First-principles data

PBEsol on r²SCAN geometries gives the model's only Ta atom bonded to four N in the electrode in a stack of TaN(001)/a-HfO$_{2}$/TaN(001) MIM structure (remark: atoms' shifts narrowly missed their lab check; one small model of the interface) an initial-state Ta 4f binding energy minus its mean value inside the electrode of -0.48 eV.